DFT results

* InBN₂ (P4̄m2): PET-OMAD-S (machine-learned potential) (remark: doubtful: the cell and its end members may not have kept one structure) formation energy referenced to the F4̄3m phases of BN and InN 598.2 meV/atom